double perovskite LiO6OsSm2 by r2SCAN => bulk modulus 132 GPa
Ca2NiSi (R3m) by r2SCAN => bulk modulus 32 GPa
Li8O6Ta (P-1) by r2SCAN => bulk modulus 106 GPa
Lu3Ru2Ge3 (Cmcm) by r2SCAN => bulk modulus 120 GPa
NiPt3O6 (Pbam) by r2SCAN+U => bulk modulus 223 GPa
AsBiSe2Te (R3m) by r2SCAN+rVV10 => bulk modulus 35 GPa
InPO4·H2O (P-1) by r2SCAN+rVV10 => bulk modulus 63 GPa
BaGd2Se4 (Pnma) by r2SCAN => bulk modulus 52 GPa
Ba3Co2O9 (R-3c) by r2SCAN => bulk modulus 79 GPa
MgHg2 (I4/mmm) by r2SCAN => bulk modulus 51 GPa
MnO8Pd2Zn2 (C2/m) by r2SCAN => bulk modulus 152 GPa
PrPtAl (P-62m) by r2SCAN => bulk modulus 103 GPa
LaCCl (C2/m) by r2SCAN => bulk modulus 21 GPa
Al10NdRh2 (Cmcm) by r2SCAN => bulk modulus 120 GPa
Ba3Bi4Li4 (Immm) by r2SCAN+rVV10 => bulk modulus 32 GPa
RbAlTe2 (I4/mcm) by r2SCAN+rVV10 => bulk modulus 23 GPa
Rb2Cr3Te6 (C2/m) by r2SCAN => bulk modulus 29 GPa
GeSb3Zr5 (P6_3/mcm) by r2SCAN => bulk modulus 121 GPa
Cl6Li2Zr (P-31m) by r2SCAN+rVV10 => bulk modulus 18 GPa
Al2Hf (Fd-3m) by r2SCAN => bulk modulus 128 GPa
GeO8Zr3 (I-42m) by r2SCAN => bulk modulus 218 GPa
MnCr2S4 (C2/m) by r2SCAN => bulk modulus 71 GPa
ordered Ba0.5Ca0.5TiO3 (Pmm2) by r2SCAN => bulk modulus 113 GPa
B4MgTa (P6/mmm) by PBEsol => bulk modulus 207 GPa
B2LaNi2 (C2/c) by r2SCAN => bulk modulus 153 GPa
Al5Co6Mn (Cmmm) by r2SCAN => bulk modulus 179 GPa
CsN2P (C2/c) by r2SCAN => bulk modulus 41 GPa
Ag2CdSSe3Si (Cm) by r2SCAN => bulk modulus 55 GPa
CaPbTe2 (I4_1/amd) by r2SCAN+rVV10 => bulk modulus 43 GPa
C2Ta2Zr (R-3m) by r2SCAN => bulk modulus 252 GPa
Cu2GeSeTe3Zn (Cm) by r2SCAN+rVV10 => bulk modulus 60 GPa
PmS2 (P2_1/c) by r2SCAN => bulk modulus 82 GPa